With MACE-MPA-0 (machine-learned potential), we obtain for MoRu (P6̄m2, hexagonal) (biaxially strained by -2.4% in the (0001) plane) a lowest zone-center optical phonon frequency (negative if imaginary) of 125.3 1/cm.
With MACE-MPA-0 (machine-learned potential), we obtain for ScGa₅Al₂O₁₂ (R3, rhombohedral) a lowest zone-center optical phonon frequency (negative if imaginary) of 127.0 1/cm.